DD-RSH-CAM gives O-site Cl in wollastonite-2M (CaSiO₃) (4e (0.24, 0.63, 0.01)) an ε(+/-) − E_v of 6.81 eV and an E_c − ε(+/-) of 2.31 eV. r²SCAN+rVV10 with HSE06 band edges predicts that Te on Al's site in CaAl2Te4 [P4/nbm] (site 2d at 0.75 0.25 0.5) has a no. of unpaired e⁻ (charge +1) of 0.00, a no. of unpaired e⁻ (charge 0) of 1, a no. of unpaired e⁻ (charge -1) of 0.00 and a no. of unpaired e⁻ (charge -3) of 0.00. r2SCAN predicts that a (110)-oriented surface of Nb₅Ta [Cmmm] (terminated by half a plane of Nb, with Nb, Nb and Ta beneath) has an average surface stress (f_xx + f_yy)/2 (positive in tension) of 1.4 N/m. r²SCAN+rVV10 with HSE06 band edges gives a Se self-interstitial in spinel ZnY₂Se₄ (Δμ at the growth limit of lowest defect ΔH_f) a formation energy in the +2 charge state with the Fermi level at the valence band maximum of 1.13 eV, a formation energy in the +1 charge state with the Fermi level at the valence band maximum of 1.35 eV and a formation energy in the 0 charge state with the Fermi level at the valence band maximum of 1.70 eV. r²SCAN+rVV10 predicts that VPt₂Se₃ [P2₁/m] has an E_exf per unit area of 22.7 meV Å⁻², an energy cost per atom of exfoliating a layer of 69 meV/atom, an exfoliation energy from a more stable stacking of 24.5 meV Å⁻², a N(E_F) of the monolayer of 0.41 per eV per atom and a single-layer work function Φ of 5.17 eV. RPA+ on r²SCAN's orbitals gives Si migration by the vacancy mechanism in TiO2 (anatase, on Ti's site, paired with a vacancy of Ti, charge -4) (remark: this method missed its lab check) a migration energy barrier in the [1 0 0] direction of 2.14 eV. r²SCAN+U predicts that a (001)-oriented surface of NiMgO₂ [I4₁/amd] (NiMgO2-terminated, with NiMgO2 beneath) has an out-of-plane displacement of outer oxygen atoms (positive away from the slab centre) of 0.01 Å, an out-of-plane displacement of outer nickel atoms (positive away from the slab centre) of -0.04 Å and an out-of-plane displacement of outer magnesium atoms (positive away from the slab centre) of -0.02 Å. r2SCAN gives a (100)-oriented surface of GaVCo₂ [Fm3̄m] (terminated by half a plane of Co, with VGa beneath) an out-of-plane displacement of outer cobalt atoms (positive away from the slab centre) of -0.15 Å. r²SCAN with HSE06 band edges predicts that Zr-site Sc in monoclinic ZrO₂ [P2₁/c] has a no. of unpaired e⁻ (charge +2) of 1, a no. of unpaired e⁻ (charge +1) of 0.00, a no. of unpaired e⁻ (charge 0) of 1 and a no. of unpaired e⁻ (charge -1) of 0.00. r²SCAN+rVV10 with HSE06 band edges predicts that Mg-site Mn in chalcopyrite MgGeSb₂ has a no. of unpaired e⁻ (charge 0) of 5. HSE06 predicts that a (001)-oriented surface of Ba₂UO₁₀P₂ [C2/m] (O-terminated, with O and Ba beneath, from the bulk band edges) has an electron affinity χ of 3.27 eV. CCSD(T) embedded in RPA+ gives interstitial Mg diffusion in bixbyite In₂O₃ (charge state +2) (remark: this method missed its lab check) a migration energy barrier for 3D percolation of 1.11 eV. r²SCAN+rVV10 gives a (0001)-oriented surface of Zn₂CaSb₂ [P3̄m1] (Zn-terminated, with Sb beneath, from the bulk band edges) an electron affinity χ of 4.22 eV. HSE06 gives a Te self-interstitial in BaTe₄O₉ [C2/c] (remark: further charges may be stable) an ε(4+/2+) − E_v of 1.17 eV, an E_c − ε(4+/2+) of 3.13 eV, an ε(2+/0) − E_v of 1.82 eV, an E_c − ε(2+/0) of 2.48 eV, an ε(0/2-) − E_v of 2.84 eV and an E_c − ε(0/2-) of 1.46 eV. HSE06 gives an interstitial H atom in La₄Si₂O₇Se₃ [I4₁/amd] an ε(+/-) − E_v of 2.06 eV and an E_c − ε(+/-) of 1.27 eV. r²SCAN on a learned potential's paths predicts that interstitial Cu diffusion in Cr₄CuGeS₈ [F4̄3m] (path: the easiest) has a migration barrier E_m of 0.19 eV. r²SCAN with HSE06 band edges predicts that a Ga vacancy in GaPSeS₃ [P1] (remark: further charges may be stable) has an ε(3+/+) − E_v of 0.27 eV, an E_c − ε(3+/+) of 2.87 eV, an ε(+/-) − E_v of 1.00 eV, an E_c − ε(+/-) of 2.14 eV, an ε(-/2-) − E_v of 2.02 eV and an E_c − ε(-/2-) of 1.12 eV. r2SCAN gives a (110)-oriented surface of brownmillerite-type GaMnCa₂O₅ [Ima2] (terminated by half a plane of Mn, with CaO beneath) a magnetization integrated within the sphere around each topmost Mn atom of 3.55 μB. r2SCAN gives a (0001)-oriented surface of Cu₂ZrP₂ [P3̄m1] (Cu-terminated, with P beneath) an average surface stress (f_xx + f_yy)/2 (positive in tension) of -1.4 N/m. r2SCAN predicts that a pair made of Hf-site Y and Hf-site Ti in HfSiO₄ [I4₁/amd] has an ε(-/2-) − E_v of 3.74 eV and an ε(2-/3-) − E_v of 5.89 eV. HSE06 predicts that a (001)-oriented surface of K₃Os(SO₂)(CN)₄·H₂O [P1̄] (terminated by H (out of NH), with H, O, 2 K, 2 N, O, 2 C, N (out of NH) and S beneath, from the bulk band edges) has an ionization energy of 5.44 eV. DD-RSH-CAM gives As-site C in Mg₂K₂AsP [P4mm] an ε(+/0) − E_v of 0.56 eV, an E_c − ε(+/0) of 2.13 eV, an ε(0/-) − E_v of 1.54 eV and an E_c − ε(0/-) of 1.15 eV. r²SCAN+U predicts that a (101̄0)-oriented surface of Co₂CaF₆ [P3̄1m] (terminated by half a plane of CaF₂, with CoF₂ beneath) has an out-of-plane displacement of outer fluorine atoms (positive away from the slab centre) of -0.06 Å and an out-of-plane displacement of outer calcium atoms (positive away from the slab centre) of -0.49 Å. r2SCAN predicts that the (10-11) surface of ZrFe6Ge4 [R-3m] (ending in half a plane of Zr over Fe) has a magnetization integrated within the sphere around each topmost Fe atom of 2.92 μB.